First-principles data

formula  symmetry  case  functional  remark  result
shorted metal-ferroelectric-metal structure of Pca2_1 HfO2(001) with Ti-terminated TiN(111) as top and bottom electrodes  -  8 cation planes thick, rock-salt TiN strained to fit the film, abrupt single-domain model, polarization counted from cubic fluorite, with 1/2 F added for each outermost cation at its top interface, polarized away from the top interface, at the interface that the polarization points away from  r2SCAN+rVV10  not checked against measurements  areal density of contacts from the film's Hf to the electrode's Ti 24.2 per nm²; shortest length of contacts from the film's Hf to the electrode's Ti 3.07 Å; mean length of contacts from the film's Hf to the electrode's Ti 3.44 Å
interstitial Be solute atom in hydrogen-containing amorphous silicon nitride (SiN:H, 20% H)  -  total charge +2, EF halfway between the band edges, sample mean over cells with the metal at each cell's lowest-energy site  DD-PBE0 on r2SCAN geometries  not checked against measurements; the glass is a bond-switching model  solution energy (against a free Be atom) -3.36 eV
amorphous ternary oxide containing indium and zinc in a mole ratio of 1 to 2  -  In atom (neighbours O at 2.09, 2.11, 2.12 and 2.22 Å; nearest metal Zn at 2.99 Å; 1.99 Å from the defect) with the most spin in its sphere at an O vacancy with one H 2.0 Å away (charge 0; as H on metal; the missing O was bonded to 2 In and 2 Zn; the metals nearest to the vacant site are Zn at 1.9 Å, In at 2.0 Å, In at 2.2 Å, Zn at 3.0 Å and Zn at 3.3 Å)  HSE06 on r2SCAN geometries  not checked against measurements; a learned potential made the glass; it may ionize in a larger cell; this method's Ga and In couplings were 30 to 70% too small in two measured radicals; the isotropic part lacks core polarization; this form is never the stable one in HSE06  isotropic ¹¹⁵In hyperfine coupling 1589 MHz; principal ¹¹⁵In hyperfine value (smallest in size) 1521 MHz; principal ¹¹⁵In hyperfine value (middle in size) 1523 MHz; principal ¹¹⁵In hyperfine value (largest in size) 1723 MHz
amorphous ternary oxide containing indium and gallium in a mole ratio of 1 to 1  -  O atom (bonded to 2 In and 1 Ga; 2.74 Å from the defect) at an O vacancy holding one H (charge -1; as H on metal; the missing O was bonded to 4 In; nearest metals In at 2.0 Å, In at 2.1 Å, In at 2.3 Å, In at 2.4 Å and In at 3.8 Å)  r2SCAN meta-GGA  such values missed their lab check; a learned potential made the glass; it may ionize in a larger cell; metals trap two of the electrons, and in HSE06 such forms are almost never as stable as charge +1  quadrupole coupling C_Q of ¹⁷O 5.71 MHz; field-gradient asymmetry η 0.15
TaN  P-6m2, #187  point defect Sn_N, Δμi ≤ 0 and vacancy E_f ≥ 0 as the only bounds on the rich limits, no limits from other compounds  PBEsol on r2SCAN geometries  not checked against measurements; may not be converged with the cell's size  solution energy (Ta-rich, Sn from bulk Sn) 9.52 eV; solution energy (N-rich, Sn from bulk Sn) 12.19 eV
Ti_W defect in freestanding single-layer 2H-WSe2 at +2% biaxial strain  -  -  dielectric-dependent range-separated hybrid r2SCAN  such values missed their lab check  transition level above valence band (+1/0) 0.22 eV; transition level below conduction band (+1/0) 2.07 eV; transition level relative to the vacuum level (+1/0) -5.63 eV; transition level above valence band (0/-1) 1.05 eV; transition level below conduction band (0/-1) 1.24 eV; transition level relative to the vacuum level (0/-1) -4.80 eV
I elimination from adsorbed SiH2I2 to adsorbed SiH2I on Si-terminated IrSi(011) (lattice axes b < a < c) carrying 19.1 Ir/nm²  -  slab area 1.57 × 10⁻¹⁴ cm² per cell  r2SCAN+rVV10//rev-vdW-DF2  the same calculation in rev-vdW-DF2 missed its lab check on clean surfaces' barriers; it may split as it lands; the surface itself rearranges; the saddle is mainly another motion than the bond's breaking  activation barrier from the adsorbed reactant 0.42 eV
Pca2₁ HfO2 with 6.25% Y on cation sites, compensated by vacancies on 1.56% of O sites  -  (111) film, -1% biaxial strain, Hf30Y2O63 SQS cell, homogeneous polarization switching via the tetragonal phase  HSE06 on r2SCAN+rVV10 geometries  -  calculated band gap (at the transition state) 5.42 eV
clean InAs(001)-β2(2×4)  -  reaction Al(CH3)3(g) → Al(CH3)2* + CH3* (dissociative adsorption) at the two atoms of one dimer (bare As and bare As), the dimer is a top one, 2.96 nm² cell  r2SCAN+rVV10  -  Al-As distance at the transition state (a bond that the reaction forms) 2.52 Å; C-As distance at the transition state (a bond that the reaction forms) 2.33 Å; Al-C distance at the transition state (a bond that the reaction breaks) 2.17 Å; lower bound on the transition state's imaginary frequency 134 cm-1
Al3Pd2  P-3m1, #164  free-standing (11-20) slab, 0.42 nm thick,, 2-layer slab at 300 K, current in the [1-100] direction  RPBE on rescaled r2SCAN geometries  not checked against measurements  ballistic conductance per width (Fermi level shifted by -0.2 eV) 5.21 G₀/nm; ballistic conductance per width (Fermi level shifted by -0.1 eV) 5.58 G₀/nm; ballistic conductance per width (Fermi level shifted by +0.1 eV) 4.68 G₀/nm; ballistic conductance per width (Fermi level shifted by +0.2 eV) 3.94 G₀/nm
TiBaO3  P4mm, #99  tetragonal perovskite structure, shear on the (010) plane in the [101] direction, all other stress components relaxed  r2SCAN meta-GGA  in r2SCAN the structure is unstable, or nearly so, even before it's strained; the structure may change to another form before the highest stress  strain energy (at 31.5% shear strain) 205.2 meV/atom; strain energy (at 35% shear strain) 235.4 meV/atom; strain energy (at 35.9% shear strain) 243.2 meV/atom
amorphous HfO2 sandwiched between TaN(001) electrodes with 4.8 additional O atoms/nm²  -  Ta atom (bonded to 2 O at 2.01 to 2.02 Å and 4 N at 2.11 to 2.38 Å; bonded to the added O; in the electrode's outer plane) at interstitial O (1.9 Å into the amorphous HfO2 from the electrode's outer plane) in a stack  r2SCAN ΔSCF  atoms' shifts narrowly missed their lab check; one small model of the interface; the stack has a lower, rebuilt form; includes a wider rearrangement of the stack  core-level Ta 4f binding-energy shift (relative to the same atom without the defect) -0.10 eV